At the DFT-r2SCAN level, Ta2W15In2Sb (Amm2) shows a density of 16.29 g/cm³, an energy above competing phases of 95 meV/atom, a cohesive energy of 7.11 eV/atom and a states at Fermi level of 0.45 per eV per atom.
At the DFT-r2SCAN level, Ta2HfC2 (P63mc) shows a density of 14.06 g/cm³, an energy above competing phases of 63 meV/atom, a cohesive energy of 8.29 eV/atom and a states at Fermi level of 0.27 per eV per atom.
Experimentally, ZrSe2 (P-3m1) has a cohesive energy of 5.09 eV per atom (heats of formation). Experimentally, ZrSe2 (hexagonal, P-3m1) has a density of 5.48 g/cm³. According to r2SCAN+rVV10, ZrSe2 (Fd-3m) has a density of 5.29 g/cm³ and a cohesive energy of 5.34 eV/atom.
At the DFT-r2SCAN level, LaThRu2 (Pmmn) shows a density of 10.51 g/cm³, an energy above competing phases of 80 meV/atom, a cohesive energy of 5.93 eV/atom and a states at Fermi level of 0.73 per eV per atom.
At the DFT (LDA) level, NiMg2Y2 (I4/mmm) shows a density of 4.33 g/cm³ and a states at Fermi level of 0.48 per eV per atom.
At the DFT-r2SCAN level, PtPd6CuS8 (P-4) shows a density of 6.94 g/cm³, an energy above competing phases of 22 meV/atom, a cohesive energy of 4.05 eV/atom and a states at Fermi level of 0.12 per eV per atom.
According to DFT-r2SCAN, La2SrSe4 (I-42d) has a density of 5.87 g/cm³, an energy above competing phases of -6 meV/atom and a cohesive energy of 5.19 eV/atom.
At the DFT-r2SCAN level, Si7N8 (Imm2) shows a density of 2.91 g/cm³, an energy above competing phases of 208 meV/atom and a cohesive energy of 5.72 eV/atom.
At the DFT-r2SCAN level, MgMnN2 (Pnma) shows a density of 4.14 g/cm³ and a cohesive energy of 4.27 eV/atom.
According to DFT-r2SCAN, Cd3AgO4 (Pm-3m) has a density of 8.22 g/cm³, an energy above competing phases of 21 meV/atom, a cohesive energy of 3.14 eV/atom and a states at Fermi level of 0.17 per eV per atom.
At the DFT-r2SCAN level, VCr2BO6 (P21/c) shows a density of 4.69 g/cm³, an energy above competing phases of 19 meV/atom and a cohesive energy of 6.01 eV/atom.
According to DFT-r2SCAN, Ta2HfN4 (Cmcm) has a density of 12.76 g/cm³, an energy above competing phases of 59 meV/atom, a cohesive energy of 7.36 eV/atom and a states at Fermi level of 0.36 per eV per atom.